Simulation summary

Task: estimate the rMS-RPBEl result for a neutral Pt vacancy (site 1 of 3) in Y2Pt4Al3Ge (space group P-4m2) (30-atom cell).
Answer: electronic density of states near the Fermi level (within about 0.4 eV) 0.465 states/eV per atom

Task: estimate the DFT-r2SCAN result for the neutral point defect Co_Mn in MnCo2Al4 (space group R-3m, no. 166) (simulation box of 42 atoms).
Answer: electronic density of states near the Fermi level (within about 0.4 eV) 0.449 states/eV per atom, spin polarisation of the electronic states near the Fermi level -0.65 %, total spin moment per cell 3.389 μB and maximum local spin moment 3.271 μB

Q: What does DFT (LDA) give for IrNi5Cu2 (space group Immm, no. 71)?
A: The electronic density of states near the Fermi level (within about 0.4 eV) is 1.549 states/eV per atom.

Task: estimate the DFT-HSE06 result for Ta4Nb5 (space group P-3m1).
Answer: electronic density of states near the Fermi level (within about 0.4 eV) 1.155 states/eV per atom

Task: estimate the SCAN result for the neutral point defect v_Al (next to 12 Al, 1 Fe and 1 La) in LaFeAl11 (space group P-1, no. 2) (simulation box of 26 atoms).
Answer: electronic density of states near the Fermi level (within about 0.4 eV) 0.443 states/eV per atom

Q: What does r2SCAN+D3(BJ) give for a neutral Cu interstitial in Cu2Te (space group C2/m) (24-atom cell)?
A: The electronic density of states near the Fermi level (within about 0.4 eV) is 0.220 states/eV per atom.

Q: What does DFT-r2SCAN give for Ga substituting for Si (next to 4 Hf and 5 Pd) in HfPdSi (space group P21/m) (1 in 12)?
A: The electronic density of states near the Fermi level (within about 0.4 eV) is 0.278 states/eV per atom.

Q: What does DFT-PBEsol give for the point defect Hg_Al (site 2 of 6) in CoNi3Cu2Al6 (space group P4mm, no. 99) (16.7% Hg doping)?
A: The electronic density of states near the Fermi level (within about 0.4 eV) is 0.380 states/eV per atom, the spin polarisation of the electronic states near the Fermi level is 2.98 %, the total spin moment per cell is 0.285 μB and the maximum local spin moment is 0.316 μB.